Simulation summary

formula	symmetry	system	theory	remark	result
ZrSi2	Cmcm	C49, cell axes c < a < b, [100] tensile loading with transverse stresses relaxed to zero	r²SCAN	-	true tensile stress (at 1% tensile strain) 2.00 GPa; true tensile stress (at 2.5% tensile strain) 4.82 GPa; true tensile stress (at 5% tensile strain) 9.22 GPa; true tensile stress (at 7.5% tensile strain) 13.2 GPa
fluorinated monoclinic ZrO2(-111), with 18.0 F per nm²	-	reaction Zr* + 4 F* + SiH4(g) → Zr vacancy + ZrHF3(g) + SiH3F(g) at a top Zr atom (originally bonded to 6 F; already out on the surface, 6.4 Å from its lattice site), in a rebuilt form of the surface, 1.33 nm² cell	HSE06-D3(BJ)//r2SCAN+rVV10	r2SCAN+rVV10 missed its lab check on which materials etch; the surface has many rebuilt forms, and lower ones may exist; the surface is metastable, as it has a lower form	overall reaction energy per atom removed 3.52 eV
bare Ir(111) surface	-	ordered monolayer of the carboxylic acid C12H24O2 (R-COOH → RCOO* + ½ H2, R = undecyl), coverage 4.49 molecules nm⁻², 2 per surface cell	r2SCAN+rVV10 on rev-vdW-DF2 geometries	not checked against measurements; a thicker slab probably binds a little more strongly	reaction energy per molecule (from the uncoated surface and the gas, negative if favourable) -1.87 eV
monoclinic HfO2	P21/c	Ag on Hf's site, charge +2, spin 1/2, about C1 symmetry, nucleus: O with 3 Hf at 2.15 to 2.21 Å, with the most spin	HSE06	-	net p spin on the atom (in its PAW sphere) 0.642 electrons
In-Ga-Zn oxide (amorphous, 2:3:1 metal atomic ratio)	-	Ga atom (bonded to 4 O; to 5 O without the defect; 3.69 Å from the defect) at interstitial H (charge -1; as H on metal; nearest metals In at 1.9 Å, In at 2.0 Å, Ga at 3.0 Å, Ga at 3.2 Å and In at 3.4 Å)	r²SCAN	such values missed their lab check; a learned potential made the glass; the structure isn't a minimum in HSE06; usually not the lowest form at this charge	quadrupole coupling C_Q of ⁷¹Ga -17.7 MHz; field-gradient asymmetry η 0.60
HfH(cyclo[CCHCHCHCH])(NH) adsorbed on Hf/N-terminated HfN(100)	-	-	r2SCAN+rVV10//rev-vdW-DF2	the same calculation in rev-vdW-DF2 missed its lab check	formation energy (against Hf(s), CH4(g), NH3(g) and H2(g)) 2.15 eV
perfect crystal of fluorite NiSi2	-	stretched perpendicular to the (113) plane at 0 K, zero lateral and shear strain, smallest unit cell, which cannot slip, positive values tensile	RPBE	-	normal stress (at 30% strain) 19.2 GPa; normal stress (at 33% strain) 17.7 GPa
Pt	Fm-3m	Fe on Pt's site at the 1/2⟨110⟩ 60° dislocation, Burgers vector 1/2⟨110⟩, line along ⟨110⟩, glide plane (111), one defect per 8.3 Å of line	r2SCAN on PBEsol geometries	this method missed its lab check in other metals; relaxed with another moment than this method's	binding energy to the dislocation (positive if they attract) 0.00 eV
a-Si3N4 surface at coverages of 4.3 nm⁻² for NH2 and 4.3 nm⁻² for NH	-	etch step (*N)3SiF + HF(g) → (*N)2SiF2 + *NH (HF breaking the Si-N back bond, with a neighbouring group of the surface as the proton's relay), Si site with initial bond lengths Si-F 1.61 Å and Si-N 1.74, 1.74, 1.75 Å, breaking the 1.74 Å bond, 1.16 nm² cell	r2SCAN+rVV10	a proton is already shared or passed in the adsorbed state; one patch of a glass that a learned potential made; one site of one small amorphous model; the surface is metastable, as it has a lower form	zero-point correction to the adsorption energy before reaction 0.1 eV
amorphous As2Se3	-	reaction As-As + HCl → As-Cl + H-As of one molecule with one As-As bond, at one 2.48 Å bond picked as typical, with the attacked As bonded to 2 Se and 1 As, and the leaving As to 2 Se and 1 As at angles of 97° and 102° to the bond	transition-state theory on r2SCAN+rVV10	not checked against measurements; a learned potential made the glass; the attacked bond doesn't fully break; no tunnelling or back reaction	log10 of the prefactor in s⁻¹ (including the zero-point term, 25 °C) 14.4; log10 of the rate constant in s⁻¹ (once the molecule is beside the bond, 400 °C) 3.7; log10 of the rate per bond in s⁻¹ (in equilibrium with the gas at 1 bar, 400 °C) -2.2; log10 of the prefactor in s⁻¹ (including the zero-point term, 400 °C) 13.7; log10 of the rate constant in s⁻¹ (once the molecule is beside the bond, 900 °C) 7.8; log10 of the rate per bond in s⁻¹ (in equilibrium with the gas at 1 bar, 900 °C) 1.5
OsSi	Pm-3m	free-standing 1.25 nm thick (110) film, 6 atomic layers	r²SCAN	not checked against measurements	excess energy over the bulk crystal (0 K) 0.237 eV/atom; excess energy per nominal surface area (0 K) 1.87 J/m²
zinc-blende InP	F-43m	Mn on In's site, charge -1, spin 5/2, about Td symmetry, nucleus: In with 4 P at 2.55 to 2.56 Å, 7.22 Å from the atom with the most spin, mean of 12 alike	r2SCAN on HSE06 geometries	-	net spin on the atom (in its Voronoi cell) 0.000 electrons
hydroxylated bixbyite Y2O3(111), with 3.1 bridging OH per nm², after adsorbing 4.1 HCl per nm²	-	1.94 nm² cell	rev-vdW-DF2//r2SCAN+rVV10	a rebuilt layer, which a real surface needn't reach	shift of the vacuum level from the unmodified surface (against the potential deep in the slab) 0.95 eV
Ni(iPr-dad)2 adsorbed on Al-terminated Ni2Al3(10-11)	-	iPr-dad: 1,4-diisopropyl-1,4-diazabutadiene	rev-vdW-DF2	-	zero-point energy change on adsorption -0.03 eV; net Bader charge on the adsorbate -1.69 e; work function change on adsorption (one adsorbate per 1.93 nm²) -0.73 eV; highest harmonic wavenumber of the adsorbate 3052 cm-1
complex of ReHF5 with AlH2F formed when ReF6 and AlH3 exchange ligands in the gas phase	-	S = 1/2	PBE0-D3(BJ)//ωB97X-D3(BJ)	not checked against measurements; strong spin-orbit coupling is left out	enthalpy at 298 K relative to the separated reactants -205.6 kJ/mol
reaction Ni(CH3N(CH3)CH2C(CH3)O)(dmap)* → Ni(dmap)* + CH3N(CH3)CH2C(CH3)O* on Ni-terminated δ-Ni2Si(100) (axes b < a < c)	-	dmap: 1-dimethylamino-2-propoxide	rev-vdW-DF2	this method missed its lab check	activation barrier from the adsorbed reactant 0.44 eV
amorphous-phase InGaZnO4	-	O atom (bonded to 3 In and 1 Zn; to 4 In without the defect; 3.22 Å from the defect) at an O vacancy (charge +2; the missing O was bonded to 1 In and 2 Zn; nearest metals Zn at 2.0 Å, In at 2.2 Å, Zn at 2.4 Å, Ga at 2.7 Å and Ga at 2.7 Å)	r²SCAN	such values missed their lab check; a learned potential made the glass	quadrupole coupling C_Q of ¹⁷O 3.53 MHz; field-gradient asymmetry η 0.43
freestanding (001)-oriented ZrO2 thin film 6 cation layers thick, cut from the ferroelectric orthorhombic Pca2_1 phase	-	polar along c, added OH⁻/H⁺ ion pairs at 1 per 27 Å² cell, anion on the positive face and cation on the negative	r2SCAN on r2SCAN+rVV10 geometries	not checked against measurements; rough, as the bare film leaves this phase	energy change from the bare film (per pair of charges put on the faces, taking up H2O, negative if favorable) -0.649 eV
adsorbate-free cubic-phase TaN(100) with structural distortion	-	surface Ta atom (bonded to 5 N, and to O of the adsorbate; 0.6 Å below the adsorbate-free surface's top heavy atom; one of 3 alike) beside intact adsorbed Si(OEt)4, coverage = 0.65/nm2	RPBE ΔSCF on r2SCAN+rVV10 geometries	its lab check passed, but had no case like this; the thin slab distorts; the surface is metastable, as it has a lower form; the slab is probably too thin, so it may be 0.4 eV off; its calibration, in a metal, may not carry over	core-level Ta 4f7/2 binding energy (from the Fermi level, calibrated to one measured line) 23.83 eV
C on Si's site near the interface of Al2O3 on 4H-SiC(0001)	-	3.4 Å into the 4H-SiC from interface 1, the Si face, (0001), of 4H-SiC against Al2O3, at a site bonded to 4 C	HSE06	one site in one model; one charge is only metastable; this method missed its lab check	vertical level above valence band of 4H-SiC (charge -2 to -1) 2.31 eV; relaxation energy after the vertical transition (charge -2 to -1) 0.84 eV; mass-weighted displacement ΔQ between the charge states (-1/-2) 1.3 amu^½ Å
In-Ga-Zn oxide (amorphous, 2:1:3 metal atomic ratio)	-	O atom (bonded to 2 In and 2 Zn at 1.97 to 2.15 Å), pristine, quenched model 7	LAK on r2SCAN geometries	such values missed their lab check; a learned potential made the glass	quadrupole coupling C_Q of ¹⁷O 1.93 MHz
CH3CH(CH3)OH* → CH3CH(CH2)OH* + H* on EtCp-precovered Rh(111) (1.9 EtCp/nm²)	-	slab cell with a surface area of 1.57 nm²	RPBE//rev-vdW-DF2	it binds differently on the clean surface; the clean surface's cell may differ in width	energy of the transition state less that on the clean surface, both relative to the gas 0.10 eV
formation of Ti(CH2)Cl3 and OH from Ti(CH3)Cl3 and a free O atom via gas-phase abstraction	-	-	PBE0-D3(BJ)//ωB97X-D3(BJ)	the same calculation in ωB97M-V missed its lab check on activation energies; a lower saddle may exist	activation enthalpy at 298 K (from separated reactants, triplet path) 5.1 kJ/mol
an extra Y atom in amorphous Si3N4	-	charge +2, Fermi level at mid-gap, mean over cells' lowest sites	PBEsol on r2SCAN geometries	not checked against measurements; a learned potential made the glass; the guest binds to a flaw of the glass in some cells; charge or spin leaves the guest in some cells; the glass settled further in some cells	solution energy (against bulk Y) -0.93 eV
reaction SiCl* → Cl* + Si* on Si-terminated NbSi2(10-12) precovered with 3.9 N per nm²	-	slab cell with a surface area of 1.53 nm²	RPBE//rev-vdW-DF2	the surface itself rearranges; the layer rearranges into a lower form than its reference; the layer has a lower arrangement that the search missed; the search may have missed a lower arrangement of the layer	reverse activation barrier from the separately adsorbed products 0.46 eV
Ru(c-CCHCHCHCHCH)* → Ru* + c-CCHCHCHCHCH* on Ru(10-11)	-	-	harmonic transition-state theory on RPBE//rev-vdW-DF2	an adsorbate's ring lies on the surface, and has nearly left its metal	log10 of the forward rate constant in s⁻¹ (200 °C) 7.6; log10 of the forward rate constant in s⁻¹ (300 °C) 8.6; log10 of the forward rate constant in s⁻¹ (400 °C) 9.3
monoclinic (P21/c) Hf0.5Zr0.5O2 with Pr on 18.8% of the cation sites and compensating vacancies on 4.69% of the O sites	-	stress-free, one quasi-random Hf13Zr13Pr6O61 cell	LDA	not checked against measurements	mean optical permittivity 4.96
Zn4SeS3	P-43m	Br_Se, atomically ordered alloy, growth limit most favourable to defect formation, bromine and selenium chemical potentials of -1.57 and -1.7 eV, respectively, measured from the elements	r2SCAN with HSE06 band edges	not checked against measurements	formation energy with Fermi level at valence band top (charge +1) -1.32 eV; formation energy with Fermi level at valence band top (charge -1) 4.97 eV; formation energy with Fermi level in mid gap 0.19 eV
bare a-Al2O3	-	Cl atom (in Cl3Zr; bonded to Zr, and to Al of the surface) of reacted ZrCl4 (split into Cl3Zr (on Al and O) and Cl (on Al)), coverage = 0.90/nm2	HSE06 ΔSCF on r2SCAN+rVV10 geometries	its lab check passed, but had no case like this; one small patch, and a learned potential made the glass; other products may be lower	core-level Cl 2p3/2 binding energy (from the vacuum level of the adsorbate-free surface, calibrated to one measured line) 206.11 eV
α-quartz SiO2	P3221	interstitial Ir, charge +2, spin 1/2, about C1 symmetry, nucleus: O with 2 Si at 1.62 to 1.64 Å, 2.78 Å from the atom with the most spin	r2SCAN on HSE06 geometries	in a test radical the isotropic part was over 25% off the all-electron value	isotropic ¹⁷O hyperfine coupling a -14.6 MHz; axial ¹⁷O hyperfine coupling b (A∥ = a + 2b) -5.06 MHz
the gas-phase reaction [GaMe2I]2 → 2 GaMe2I	-	-	ωB97M-V//PBE0-D3(BJ)	-	Gibbs energy of reaction at 500 K and 1 bar -3 kJ/mol; Gibbs energy of reaction at 700 K and 1 bar -41 kJ/mol
first transition state in the aqueous cleavage of the Hf-N bond of Hf(OH)3-NH2 (a cluster model of the oxidised surface of a nitride of Hf) by H2O2 (keeping its O-O bond)	-	3 further explicit waters, etchant at 1 mol/L, a path on which the metal first binds the new group; at this point: Hf-O forms	ωB97M-V/SMD//B3LYP-D4	-	Hf-O Wiberg bond order (forming bond) 0.10